formula; system; method; remark; ΔE_ads before reaction (negative if bound) [eV]; energy of reaction, separated reactants to product [eV]
Si(100)-(2×1), with one H on each dimer atom; etch step (*Si)2(*SiH)SiH + CF2(g) → (*Si)(*SiH)SiH-CF2-*Si (CF2 inserting into the Si-Si back bond), 1.18 nm² cell; RPBE//r2SCAN+rVV10; not checked against measurements; 0.19; -0.94